First-principles data

r2SCAN gives BaZn(CO$_3$)$_2$(10-14) (R-3) (O termination above O and CO, from the bulk band edges) an ionization potential (IP) of 6.35 eV.

HSE06 predicts that the (10-10) surface of Gd3ZnAlS7 (P63) (ending in half a plane of Zn over S, from the bulk band edges) has an ionization potential (IP) of 6.41 eV.

r2SCAN predicts that cubic perovskite PbTiO$_3$(310) (half a layer of O termination above PbTiO, from the bulk band edges) has an ionization potential (IP) of 5.43 eV. Experiment gives PbTiO3 (P4mm) an ionisation energy of 6.9 eV (valence band maximum relative to vacuum).

HSE06 gives the (011) surface of C8H40N4O16P4 (P21/c) (ending in H (out of 4 H) over CH2 (out of CH3O2), H (out of HN), half a plane of H, H, C, N (out of HN), HO2 (out of CH3O2), 2 H, H, 3 H (out of 4 H) and CO, from the bulk band edges) an ionization potential (IP) of 6.95 eV.